First-principles data

formula; symmetry; case; theory; remark; result
Sr3Rh2Zn intermetallic; R-3c; Ba_Sr, substituted fraction x = 1/12; hybrid DFT (HSE06); -; electronic DOS in a window of about ±0.4 eV centered on the Fermi energy 0.345 states/eV per atom
Hf4CoAg intermetallic; P4/mmm; (110) surface, 6.7 Å thick layer; DFT-PBEsol; -; "mean nearest-neighbour (NN) spacing 2.736 angstrom; slab thickness between the outermost nuclei 4.325 angstrom; smallest interatomic separation 2.559 angstrom"
MgScNi4; F-43m; neutral Sc vacancy, 24-atom cell, from the pure elements; DFT-PBEsol; -; formation energy E_f 3.7 eV
yttrium titanium germanide (YTiGe); I4/mmm; (100) surface, 8.0 Å thick layer; DFT (LDA); doubtful: it includes the strain energy of another functional's geometry; surface energy γ 1.8 J/m²
CoPtZn2 intermetallic; P4/mmm; Ni_Zn, substituted fraction x = 1/16; r2SCAN+rVV10; -; substitution energy 0.5 eV
yttrium hafnium arsenide (Y5Hf3As8); R-3m; Sb_As (next to 3 Hf and 3 Y), substituted fraction x = 1/16; DFT-PBEsol; -; electronic DOS in a window of about ±0.4 eV centered on the Fermi energy 0.320 states/eV per atom
Cd4ZnSe5; I-4; -; Stillinger-Weber (force field); -; B0 56 GPa
ordered WTe1.25S0.75; Cm; -; optPBE-vdW; doubtful; electron effective mass m* 0.47 m_0